Computed values

Task: estimate the DFT (PBE) result for the (010) surface of Ge2STe (Cm) (4.0 Å film).
Answer: ⟨dNN⟩ 2.530 angstrom, slab thickness between the outermost nuclei 2.106 angstrom and shortest interatomic contact 2.437 angstrom

Task: estimate the DFT (PBE) result for rhombohedral strontium hafnium zirconium oxide Sr2HfZrO6 (R3m) (remark: doubtful).
Answer: ⟨dNN⟩ 2.196 angstrom and mean Sr–neighbor distance (3 nearest neighbors) 2.755 angstrom

Task: estimate the DFT (PBEsol) result for the (110) surface of Nb (Im-3m) (9.3 Å film).
Answer: ⟨dNN⟩ 2.744 angstrom, slab thickness between the outermost nuclei 6.740 angstrom and shortest interatomic contact 2.744 angstrom

Q: What does DFT (PBE) give for hcp Ti (11-20) (8.8 Å thick layer)?
A: The ⟨dNN⟩ is 2.761 angstrom, the slab thickness between the outermost nuclei is 7.114 angstrom and the shortest interatomic contact is 2.732 angstrom.

Task: estimate the DFT (PBEsol) result for an atomically thin sheet of MoSeTe.
Answer: ⟨dNN⟩ 2.575 angstrom, height difference Δz between the highest and lowest atoms 3.728 angstrom, unit cell dimension a 3.381 angstrom, lattice parameter b 17.51 angstrom and mean Se–neighbor distance (3 nearest neighbors) 2.523 angstrom

Q: What does PBE+D3(BJ) give for an atomically thin sheet of monoclinic W2S3Se (Pm) (1-layer-thick film)?
A: The ⟨dNN⟩ is 2.429 angstrom, the height difference Δz between the highest and lowest atoms is 3.312 angstrom, the unit cell dimension a is 3.190 angstrom and the lattice parameter b is 5.519 angstrom.

Task: estimate the DFT (PBEsol) result for trigonal indium aluminum nitride InAl3N4 (11-20) (P3m1) (8.0 Å thick layer).
Answer: ⟨dNN⟩ 1.879 angstrom, slab thickness between the outermost nuclei 7.103 angstrom and shortest interatomic contact 1.780 angstrom

Task: estimate the DFT (PBEsol) result for B2 RuAl (110) (6.3 Å thick layer).
Answer: ⟨dNN⟩ 2.556 angstrom, slab thickness between the outermost nuclei 4.173 angstrom and shortest interatomic contact 2.550 angstrom